DFT results

C6H9F6NdO9 in P-1
functional: r2SCAN+rVV10
⟨q_Bader⟩(Nd): 2.39 e
⟨q_Bader⟩(H): 0.47 e
⟨q_Bader⟩(C): 1.48 e
⟨q_Bader⟩(O): -1.27 e
⟨q_Bader⟩(F): -0.68 e

cubic pyrochlore AgSbO3
functional: DFT-r2SCAN
bulk modulus B0: 149 GPa

Co5ZnGa4 in P4/mmm
functional: DFT-r2SCAN
magnetic moment: 0.0 μB/atom

CdAlCrO4 in P4122
functional: r2SCAN+U
volume per atom: 11 Å3/atom

Ag3In2Ga2 in C2/m
functional: DFT-r2SCAN
⟨q_Bader⟩(Ag): -0.28 e
⟨q_Bader⟩(In): 0.33 e
⟨q_Bader⟩(Ga): 0.08 e

Fe3Pd12Pt in P4/mmm
functional: DFT-r2SCAN
maximum ρλ over the transport axes: 15.4 ×10⁻¹⁶ Ω m²
spin polarization of the current: 55 %

Hg2BrF3 in C2/m
functional: r2SCAN+rVV10
⟨q_Bader⟩(Hg): 1.19 e
⟨q_Bader⟩(Br): -0.29 e
⟨q_Bader⟩(F): -0.69 e

Ni14GaAs in P4/mmm
functional: DFT-r2SCAN
volume per atom: 11 Å3/atom

Cd2SbP2I in C2/c
functional: r2SCAN+rVV10
me* (DOS): 0.67 m_0
300 K effective density of conduction-band states NC: 1.4e+19 per cm³
energy distance from the lowest conduction band to the next: 0.44 eV
mh*: 0.95 m_0
hole density-of-states effective mass: 1.6 m_0
effective density of states for holes at T = 300 K: 5.1e+19 per cm³

TlBiP2S6 in P21
functional: r2SCAN shifted to the HSE06 gap
long-wavelength limit of the optical refractive index n∞: 2.65
clamped-ion dielectric permittivity ε(∞): 7.01
index of refraction at 589 nm: 2.88
Δn(λ → ∞): 0.124
optical anisotropy Δn (589 nm): 0.140
photon energy hν at the 1 per micron onset of direct absorption: 2.83 eV

YZn2Ge2 in Cmcm
functional: DFT-r2SCAN
plasma frequency: 4.88 eV
root-mean-square Fermi velocity: 8.05 ×10⁵ m/s
resistivity–mean free path product (ρλ): 17.8 ×10⁻¹⁶ Ω m²
smallest intraband plasma frequency: 3.34 eV
highest plasma frequency ωp in any direction: 5.63 eV
resistivity scaling figure of merit ρλ for the best axis: 14.1 ×10⁻¹⁶ Ω m²

Ag5ZnAl6 in Cmmm
functional: DFT-r2SCAN
reflectivity at 450 nm: 67 %
reflectivity at 550 nm: 77 %
reflectivity at 633 nm: 85 %
reflectivity at 650 nm: 86 %